DFT results

compound; space group; case; functional; remark; result
rearranged bare β-Ga2O3(010) after hydrogen adsorption to a coverage of 14.6 nm⁻²; -; reaction H(g) → H(surface), 1.37 nm² cell; rev-vdW-DF2//r²SCAN+rVV10; "not checked against measurements; a rebuilt layer, which a real surface needn't reach"; average reaction energy from zero to this coverage -2.78 eV
H at an interstitial site in amorphous In-Ga-Zn oxide (In:Ga:Zn = 1:1:4 at. ratio); -; mean over sites; HSE06 (relaxed in HSE06); "a learned potential made the glass; not checked against measurements; the RPA puts such levels lower in energy"; charge transition level ε(+1/-1) below the CBM with the -1 state restricted to the hydride -0.78 eV
α-quartz SiO2; P3221; F on O's site next to interstitial H, charge -1, spin 1/2, about C1 symmetry, nucleus: O with 2 Si at 1.60 to 1.66 Å, 1.66 Å from the atom with the most spin; DD-PBE0 on HSE06 geometries; this charge is never the stable one; "¹⁷O Fermi contact term -55.9 MHz; anisotropic ¹⁷O hyperfine coupling constant b (A∥ = a + 2b) -13.8 MHz; ¹⁷O quadrupolar coupling constant CQ -4.88 MHz; atomic spin population (Voronoi partitioning) 0.085 electrons"
a-InZnO (In:Zn = 1:2); -; "O atom (bonded to 3 In and 1 Zn; 3.90 Å from the defect) at interstitial H (charge -1; as a hydroxyl; nearest metals Zn at 2.4 Å, In at 2.4 Å, In at 2.8 Å, Zn at 3.0 Å and In at 3.0 Å)"; LAK on r²SCAN geometries; "such values missed their lab check; a learned potential made the glass; it may ionize in a larger cell; metals trap two of the electrons, and in HSE06 such forms are almost never as stable as charge +1"; oxygen-17 quadrupolar coupling C_Q -2.43 MHz
amorphous phase of In-Ga-Zn-O with 5:1:6 cation stoichiometry; -; mean spectrum of 8 random O atoms, defect-free, quenched sample 2, 1 eV broadening, energy scale calibrated to ZnO's measured peak; r²SCAN with a full core hole; "not checked against measurements; a learned potential made the glass"; "O K-edge XAS peak cross-section (1st of 2 peaks) 0.93 Mb; X-ray absorption cross-section σ at the 2nd of 2 O K-edge peaks 0.70 Mb"
a-Si2N2O with NH2, OH and NH surface densities of 1.7, 3.4 and 3.4 nm⁻²; -; reaction O-H* + GeH4 → O-GeH3* + H2, 1.18 nm² cell, gas at 10 Pa; transition-state theory on HSE06-D3(BJ)//r²SCAN+rVV10; "not checked against measurements; its edge-sharing tetrahedra may be unusually reactive; one patch of a glass that a learned potential made; the slab has a lower form"; log10(k_des/s⁻¹) of the gaseous product at 250 °C 12.1
gaseous ZrCl4(NHMe2); -; -; PBE0-D3(BJ); -; "molecular dipole moment 5.75 D; HOMO energy, E_HOMO -8.75 eV; calculated ΔE_HOMO-LUMO 6.49 eV; ZPE correction to the electronic energy 265.3 kJ mol⁻¹; standard molar entropy at 298 K 475 J/(mol K); harmonic frequency of the mode with the highest IR intensity 399 cm-1"
the reaction CH3NCH2* + O* → CH3NCH* + OH* on Ru(0001); -; -; RPBE//rev-vdW-DF2; not checked against measurements; ΔEr (each adsorbed species calculated separately) 0.20 eV
H2* + Br* → HBr* + H* on Mo(321); -; -; optB88-vdW//rev-vdW-DF2; not checked against measurements; ΔEr (each adsorbed species calculated separately) 1.67 eV
Al2CuMg; Cmcm; -; PBEsol; not checked against measurements; "(ρ₀λ)_a, constant mean free path 11.1 ×10⁻¹⁶ Ω m²; product of bulk resistivity and electron mean free path for current along b, with constant mean free path 16.0 ×10⁻¹⁶ Ω m²; c-axis ρ₀λ figure of merit in the constant-mean-free-path approximation 10.3 ×10⁻¹⁶ Ω m²; orientation-averaged ρ₀λ figure of merit in the constant-mean-free-path approximation 12.0 ×10⁻¹⁶ Ω m²"
near-interfacial V_O in an amorphous Al2O3/InGa3Zn2O8 bilayer, both layers amorphous; -; 1.7 Å into the amorphous InGa3Zn2O8 from interface 2, total charge +2, reaction: H in the O vacancy + H on a nearby anion → the vacancy + H2; HSE06; "one path at one site in one model; an end point may not be fully relaxed; may include a change elsewhere in the stack; not checked against measurements"; barrier height for the reverse reaction 0.80 eV
an adlayer of SiH3 on Si-terminated ZrSi2(021) (axes c < a < b); -; 0.92 nm² cell; optB88-vdW//rev-vdW-DF2; not checked against measurements; average formation energy per adsorbate at a coverage of 7.6 nm⁻², relative to gas-phase SiH4 and H2 -0.41 eV
amorphous phase of In-Ga-Zn-O with 4:1:1 cation stoichiometry; -; "O atom (bonded to 1 In, 1 Ga and 1 Zn; 3.29 Å from the defect) at an O vacancy holding one H (charge -1; as H on metal; the missing O was bonded to 2 In, 1 Ga and 1 Zn; nearest metals Zn at 1.8 Å, In at 1.8 Å, Zn at 2.5 Å, In at 2.7 Å and In at 3.5 Å)"; LAK on r²SCAN geometries; "such values missed their lab check; a learned potential made the glass; it may ionize in a larger cell; metals trap two of the electrons, and in HSE06 such forms are almost never as stable as charge +1"; oxygen-17 quadrupolar coupling C_Q 5.48 MHz
wurtzite Al0.75Sc0.25N with Y on 8.33% of the cation sites; -; (0001) film at -2% biaxial strain, one quasi-random Al32Sc12Y4N48 cell, lowest unconstrained path found for polarization reversal in 48 formula units; r²SCAN+rVV10; not checked against measurements; ferroelectric switching energy barrier 69.0 meV per formula unit
gas-phase reaction CH3C(CH2)NH2 → CH3CCH + NH3; -; -; ωB97M-V//PBE0-D3(BJ); not checked against measurements; ΔrH(298 K) 133.2 kJ mol⁻¹
the gas-phase reaction GeCl3(hmds) → GeCl3 + hmds; -; hmds: bis(trimethylsilyl)amido; a collision-limit estimate on ωB97M-V//PBE0-D3(BJ); not checked against measurements; "log10 of the upper limit to the high-pressure-limit rate constant (s⁻¹) at 200 °C -19.2; log10 of the upper limit to the high-pressure-limit rate constant (s⁻¹) at 300 °C -12.1; log10 of the upper limit to the high-pressure-limit rate constant (s⁻¹) at 400 °C -7.2"
Cu adatom on the Al/Cu-terminated (20-1) surface of C2/m CuAl; -; top atoms shifted to the lowest form found in the cut's own cell, cell with β = 125°; PBEsol; "not checked against measurements; this form of the face wouldn't be stable in equilibrium"; 300 °C effective formation energy referred to the bulk crystal at stoichiometry 0.77 eV
gaseous TaEt⁺; -; quartet, rearranged, cation of: ethyltantalum; ωB97X-D3(BJ); -; shortest Ta–C interatomic distance 2.061 angstrom
L12 Al3Sc; -; -; optB88-vdW; -; relaxed volume difference with respect to the rev-vdW-DF2 value 0.6 %
solid B3N3H12 (SMILES [BH2-]1[NH2+][BH2-][NH2+][BH2-][NH2+]1); -; molecular crystal, space group Pbcm, 4 formula units per primitive cell; r²SCAN-D4//rev-vdW-DF2; "the same calculation in rev-vdW-DF2 missed its lab check on differences between like compounds; melting and decomposition are ignored"; "decadic logarithm of the saturation pressure p_sat in Pa at 25 °C -4.7; decadic logarithm of the saturation pressure p_sat in Pa at 175 °C 1.8; decadic logarithm of the saturation pressure p_sat in Pa at 225 °C 3.0; decadic logarithm of the saturation pressure p_sat in Pa at 275 °C 4.1; sublimation temperature at 1 Torr vapor pressure 461 K"
substrate-free 1L 2H-MoS2 with one F adatom; -; -; rev-vdW-DF2; -; most stable charge state for EF at midgap 0.00 e
H-saturated Ge(100)-2×1 (two H per dimer, one on each Ge); -; "band of the antisymmetric deformation of CH3 bonded to N (the lower in wavenumber of 2 such; 3 modes per cell) at the reacting site after the step Ge-H* + Hf(NEtMe)4 → Ge-Hf(NEtMe)3* + HNEtMe, 1.3 nm² cell"; PBEsol; the product may have lower forms; harmonic band position averaged over modes with intensities as weights 1345 cm-1
Σ17 (410)[001] symmetric tilt grain boundary in rock-salt TaC; -; -; r²SCAN + Landauer transport; "this method missed its lab check on pure metals' clean boundaries; may not be converged"; "areal resistance 3.99 fΩ m²; average probability of electron reflection 79.8 %; Landauer G/A 0.2000 ×10¹⁵ S/m²"
amorphous In-Zn oxide (In:Zn = 1:3); -; "O atom (bonded to 1 In and 3 Zn; 2.77 Å from the defect) at an O vacancy (charge 0; the missing O was bonded to 3 In and 1 Zn; nearest metals In at 2.0 Å, In at 2.0 Å, In at 2.7 Å, Zn at 2.7 Å and Zn at 2.9 Å)"; LAK on r²SCAN geometries; "such values missed their lab check; a learned potential made the glass; it may ionize in a larger cell"; oxygen-17 quadrupolar coupling C_Q 2.82 MHz
InGaZnO4; P2/m; silicon-vacancy pair (Si_{Ga}–V_{In}), Ga and Zn ordered in rows, charge -1, spin 1/2, on the In site with 6 O at a mean 2.19 Å, about C1 symmetry, nucleus: In with 6 O at 2.13 to 2.23 Å, 5.1 Å from the atom with the most spin; DD-PBE0 on HSE06 geometries; -; atomic spin population (Voronoi partitioning) 0.000 electrons
hexagonal GaN; -; fluorine incorporated on the nitrogen sublattice, neutral, F relaxed off the site, like an interstitial beside a vacancy, averaged over directions; PBEsol (partly with r²SCAN force constants) + T-matrix and Boltzmann transport; the same calculation in r2SCAN missed its lab check; "threshold defect concentration (10% decrease in lattice thermal conductivity κ_lat, 300 K) 2.4e+18 cm^-3; threshold defect concentration (50% decrease in lattice thermal conductivity κ_lat, 300 K) 4e+19 cm^-3"
amorphous phase of In-Ga-Zn-O with 3:1:1 cation stoichiometry; -; "Zn atom (bonded to 5 O; to 4 O without the defect; 3.71 Å from the defect) at an O vacancy (charge 0; the missing O was bonded to 2 In and 1 Zn; nearest metals In at 1.7 Å, Zn at 1.8 Å, In at 1.9 Å, In at 3.3 Å and Zn at 3.3 Å)"; r2SCAN; "such values missed their lab check; a learned potential made the glass; it may ionize in a larger cell; includes a lasting rearrangement of the glass"; "⁶⁷Zn C_Q -15.8 MHz; quadrupolar asymmetry 0.67"
polar orthorhombic (Pca21) Hf0.5Zr0.5O2; -; (001) film at +3% biaxial strain, one quasi-random Hf16Zr16O64 cell, uniform polarization reversal with oxygen crossing the cation planes, through Pbcm; HSE06 on r²SCAN+rVV10 geometries; -; calculated E_gap (at the transition state) 5.01 eV
amorphous Si3N4 with 4.3 NH2 and 4.3 NH per nm²; -; reaction N-H* + SiMe3Cl → N-SiMe3* + HCl (SiMe3Cl = chlorotrimethylsilane), 1.16 nm² cell; HSE06-D3(BJ)//r²SCAN+rVV10; "not checked against measurements; its edge-sharing tetrahedra may be unusually reactive; one patch of a glass that a learned potential made; the slab has a lower form"; energy of the separated products relative to the separated reactants -0.01 eV
pair of neutral Ga and Pb atoms in vacuum; -; lowest electronic state found, relative to the separate atoms; scalar-relativistic LDA; "not checked against measurements; lacks spin-orbit coupling, which matters here"; "potential energy of interaction with the atoms 1.8 Å apart 3.777 eV; potential energy of interaction with the atoms 2 Å apart 0.083 eV; potential energy of interaction with the atoms 2.2 Å apart -1.540 eV; potential energy of interaction with the atoms 2.4 Å apart -2.364 eV"
gas-phase reaction BMe2 → BMe + Me; -; -; a collision-limit estimate on ωB97M-V//PBE0-D3(BJ); not checked against measurements; "log10 of the upper limit to the high-pressure-limit rate constant (s⁻¹) at 200 °C -17.1; log10 of the upper limit to the high-pressure-limit rate constant (s⁻¹) at 300 °C -11.2; log10 of the upper limit to the high-pressure-limit rate constant (s⁻¹) at 400 °C -7.0"
gaseous InH3(py)⁻; -; doublet, anion of: trihydrido(pyridine)indium; ωB97X-D3(BJ); -; "center–ligand internuclear distance R(In–H) 1.766 angstrom; In–N separation 2.178 angstrom; smallest ∠(H–In–H) 113 deg; max. bond angle H-In-H 115 deg; narrowest H–In–N angle 103 deg; max. bond angle H-In-N 106 deg"